Calculated properties

Calculations on gaseous TiMe with PBE0-D3(BJ) yield a magnitude of the dipole moment of 1.95 D, an ε_HOMO of -4.61 eV, a calculated ε_LUMO − ε_HOMO of 3.07 eV, an E_ZPE of 85.9 kJ/mol, a S⦵(298 K) of 261 J/(mol K) and a harmonic frequency of the strongest IR band of 496 cm-1.
With PBE0-D3(BJ), we obtain for gaseous SnMe3(OEt) a magnitude of the dipole moment of 1.96 D, an ε_HOMO of -6.96 eV, a calculated ε_LUMO − ε_HOMO of 6.52 eV, an E_ZPE of 465.6 kJ/mol, a S⦵(298 K) of 475 J/(mol K) and a harmonic frequency of the strongest IR band of 780 cm-1.
Calculations on gaseous Co(C5Me5)2 with PBE0-D3(BJ) yield a magnitude of the dipole moment of 0.00 D, an ε_HOMO of -3.61 eV, a calculated ε_LUMO − ε_HOMO of 3.07 eV, an E_ZPE of 1165.1 kJ/mol, a S⦵(298 K) of 707 J/(mol K) and a harmonic frequency of the strongest IR band of 3035 cm-1.
Calculations on a free pair of neutral rhodium and tungsten atoms (lowest-lying state found, taken as positive with the positive pole at W) with scalar-relativistic r2SCAN yield a dipole moment μ at an interatomic distance of 0.9 Å of 1.47 D, a dipole moment μ at an interatomic distance of 1 Å of 1.42 D, a dipole moment μ at an interatomic distance of 1.1 Å of 1.00 D, a dipole moment μ at an interatomic distance of 1.2 Å of 0.59 D, a dipole moment μ at an interatomic distance of 1.3 Å of 0.47 D and a dipole moment μ at an interatomic distance of 1.4 Å of 0.52 D.
With scalar-relativistic r2SCAN, we obtain for an isolated pair of neutral Mn and Tc atoms (lowest electronic state found, positive if the Tc end is positive) a dipole moment μ at an interatomic distance of 0.6 Å of 1.70 D, a dipole moment μ at an interatomic distance of 0.7 Å of -0.13 D, a dipole moment μ at an interatomic distance of 0.8 Å of 0.11 D, a dipole moment μ at an interatomic distance of 0.9 Å of 0.15 D, a dipole moment μ at an interatomic distance of 1 Å of -0.29 D and a dipole moment μ at an interatomic distance of 1.1 Å of -0.10 D.
With ωB97X-D3(BJ), we obtain for gaseous Si(N(CH3)2)3 a permanent electric dipole moment (μ) of 1.00 D.
With PBE0-D3(BJ), we obtain for gaseous WCl4(OiPr)2 a magnitude of the dipole moment of 1.45 D, an ε_HOMO of -8.26 eV, a calculated ε_LUMO − ε_HOMO of 4.00 eV, an E_ZPE of 533.0 kJ/mol, a S⦵(298 K) of 584 J/(mol K) and a harmonic frequency of the strongest IR band of 1024 cm-1.
Calculations on gaseous Ni(CO)3(NH3) with PBE0-D3(BJ) yield a magnitude of the dipole moment of 4.99 D, an ε_HOMO of -6.59 eV, a calculated ε_LUMO − ε_HOMO of 5.24 eV, an E_ZPE of 164.5 kJ/mol, a S⦵(298 K) of 413 J/(mol K) and a harmonic frequency of the strongest IR band of 2094 cm-1.
With scalar-relativistic r2SCAN, we obtain for a free pair of neutral gallium and gold atoms (lowest-lying state found, taken as positive with the positive pole at Au) a dipole moment μ at an interatomic distance of 0.35 Å of 0.47 D, a dipole moment μ at an interatomic distance of 0.4 Å of -0.61 D, a dipole moment μ at an interatomic distance of 0.45 Å of -3.07 D, a dipole moment μ at an interatomic distance of 0.5 Å of -4.36 D, a dipole moment μ at an interatomic distance of 0.6 Å of -3.35 D and a dipole moment μ at an interatomic distance of 0.7 Å of -2.47 D.
Calculations on gaseous SiF(NH3) (name: amminefluorosilicon) with ωB97M-V without VV10//ωB97X-D3(BJ) yield a magnitude of the dipole moment of 5.18 D.
Calculations on gaseous SeMe(tBu) with PBE0-D3(BJ) yield a magnitude of the dipole moment of 1.55 D, an ε_HOMO of -5.94 eV, a calculated ε_LUMO − ε_HOMO of 5.69 eV, an E_ZPE of 417.5 kJ/mol, a S⦵(298 K) of 382 J/(mol K) and a harmonic frequency of the strongest IR band of 3109 cm-1.
Calculations on a free pair of neutral indium and antimony atoms (lowest-lying state found, taken as positive with the positive pole at Sb) with scalar-relativistic r2SCAN yield a dipole moment μ at an interatomic distance of 1.4 Å of -0.77 D, a dipole moment μ at an interatomic distance of 1.5 Å of -1.05 D, a dipole moment μ at an interatomic distance of 1.6 Å of -1.31 D, a dipole moment μ at an interatomic distance of 1.8 Å of -1.80 D, a dipole moment μ at an interatomic distance of 2 Å of -2.23 D and a dipole moment μ at an interatomic distance of 2.2 Å of -1.08 D.
Calculations on gaseous MnCp(OH) (name: (cyclopentadienyl)(hydroxo)manganese) with ωB97M-V without VV10//ωB97X-D3(BJ) yield a magnitude of the dipole moment of 1.64 D.
With scalar-relativistic r2SCAN, we obtain for a free pair of neutral neon and germanium atoms (lowest-lying state found, taken as positive with the positive pole at Ge) a dipole moment μ at an interatomic distance of 0.45 Å of 0.99 D, a dipole moment μ at an interatomic distance of 0.5 Å of -0.02 D, a dipole moment μ at an interatomic distance of 0.6 Å of -2.97 D, a dipole moment μ at an interatomic distance of 0.7 Å of -3.66 D, a dipole moment μ at an interatomic distance of 0.8 Å of -4.21 D and a dipole moment μ at an interatomic distance of 0.9 Å of -4.16 D.
Calculations on gaseous HfMe (name: methylhafnium) with ωB97M-V without VV10//ωB97X-D3(BJ) yield a magnitude of the dipole moment of 0.66 D.
Calculations on gaseous Al(Me-amd)3 (Me-amd: N,N'-dimethylacetamidinato) with PBE0-D3(BJ) yield a magnitude of the dipole moment of 0.01 D, an ε_HOMO of -5.20 eV, a calculated ε_LUMO − ε_HOMO of 4.91 eV, an E_ZPE of 1034.4 kJ/mol, a S⦵(298 K) of 738 J/(mol K) and a harmonic frequency of the strongest IR band of 1635 cm-1.
Calculations on gaseous InMe(dmae) (name: (2-dimethylaminoethoxo)(methyl)indium) with ωB97M-V without VV10//ωB97X-D3(BJ) yield a magnitude of the dipole moment of 4.54 D.
With ωB97X-D3(BJ), we obtain for gaseous RuH(OSi(NH2)3)(cymene) (cymene: p-cymene) a permanent electric dipole moment (μ) of 4.09 D.
Calculations on gaseous [CaI2]2 with PBE0-D3(BJ) yield a magnitude of the dipole moment of 10.94 D, an ε_HOMO of -6.65 eV, a calculated ε_LUMO − ε_HOMO of 4.28 eV, an E_ZPE of 8.7 kJ/mol, a S⦵(298 K) of 479 J/(mol K) and a harmonic frequency of the strongest IR band of 209 cm-1.
Calculations on a free pair of neutral argon and rhodium atoms (lowest-lying state found, taken as positive with the positive pole at Rh) with scalar-relativistic r2SCAN yield a dipole moment μ at an interatomic distance of 0.6 Å of -0.82 D, a dipole moment μ at an interatomic distance of 0.7 Å of -0.55 D, a dipole moment μ at an interatomic distance of 0.8 Å of 0.24 D, a dipole moment μ at an interatomic distance of 0.9 Å of 0.98 D, a dipole moment μ at an interatomic distance of 1 Å of 1.78 D and a dipole moment μ at an interatomic distance of 1.1 Å of 2.14 D.
With ωB97X-D3(BJ), we obtain for gaseous W(OH)Cl5 a permanent electric dipole moment (μ) of 2.19 D.
With scalar-relativistic r2SCAN, we obtain for a free pair of neutral helium and chromium atoms (lowest-lying state found, taken as positive with the positive pole at Cr) a dipole moment μ at an interatomic distance of 1.2 Å of -0.77 D, a dipole moment μ at an interatomic distance of 1.3 Å of -3.01 D, a dipole moment μ at an interatomic distance of 1.4 Å of -2.85 D, a dipole moment μ at an interatomic distance of 1.5 Å of -2.67 D, a dipole moment μ at an interatomic distance of 1.6 Å of -2.47 D and a dipole moment μ at an interatomic distance of 1.8 Å of -2.05 D.
With ωB97M-V without VV10//ωB97X-D3(BJ), we obtain for gaseous WH2Cl2 (name: dichlorodihydridotungsten) a magnitude of the dipole moment of 0.02 D.
With ωB97X-D3(BJ), we obtain for gaseous Ir(CH2CHCH2)(SiH3)2(CO)2 a permanent electric dipole moment (μ) of 3.60 D.